MoCl4* + B* → MoCl3* + BCl* on Mo(321) (16.2 B/nm² precoverage), simulation cell of 1.11 nm² in the surface plane / rev-vdW-DF2 (remark: this method missed its lab check on clean surfaces' barriers; a pose with a barely broken bond is lower; an adsorbed state may be short-lived; it may split as it lands; the search may have missed a lower arrangement of the layer; only an estimate, as no saddle converged) / Ea relative to separately adsorbed reactants 0.03 eV
H2O2* + Cl* → OOH* + HCl* on Ir(111) (7.8 Cl/nm² precoverage), simulation cell of 1.03 nm² in the surface plane / r²SCAN+rVV10//rev-vdW-DF2 (remark: the same calculation in rev-vdW-DF2 missed its lab check on clean surfaces' barriers; the layer rearranges into a higher form than its reference, and a lower one may exist; the barrier may be too high, as the path starts above the reactants' lowest state; the saddle has no imaginary mode on a rigid slab; the search may have missed a lower arrangement of the layer; the saddle is mainly another motion than the bond's breaking; a reactant or product has no intact minimum) / Ea relative to separately adsorbed reactants 1.30 eV
reaction Zr(CH3CH(CH2)CH3)Cp2Cl* + H* → ZrCp2Cl* + CH3CH(CH3)CH3* on Al-terminated D023-ZrAl3(110) / r²SCAN+rVV10//rev-vdW-DF2 (remark: the same calculation in rev-vdW-DF2 missed its lab check; the saddle is only one stage's, and another may be higher; DFT didn't follow the whole path) / Ea relative to separately adsorbed reactants 1.39 eV
elementary step Rh(CH2CHCH2)3* + H* → Rh(CH2CHCH2)2* + CH3CHCH2* on Rh(100) / r²SCAN+rVV10//rev-vdW-DF2 (remark: the same calculation in rev-vdW-DF2 missed its lab check; a bond is so stretched that an adsorbate may be little more than its pieces; the saddle is only one stage's, and another may be higher; the barrier may be far too high, as the path may not begin at the reactant's lowest pose; the path may not begin at the reactant's pose; DFT didn't follow the whole path; the saddle is mainly another motion than the bond's breaking) / Ea relative to separately adsorbed reactants 1.15 eV